First-principles data

With r2SCAN+U, we obtain for monoclinic CrH2P3O10 (space group P2_1/c) an electron effective mass m* of 36.00 m₀. With DFT (r2SCAN), we obtain for monoclinic K2Rh2SnO6 (space group C2/m) an electron effective mass m* of 2.30 m₀. Calculations on tetragonal SrCu2O4 (space group I4_1/a) with DFT (r2SCAN) yield an electron effective mass m* of 5.30 m₀. With r2SCAN+U, we obtain for monoclinic La2MnGaO6 (space group P2_1/c) an electron effective mass m* of 1.80 m₀.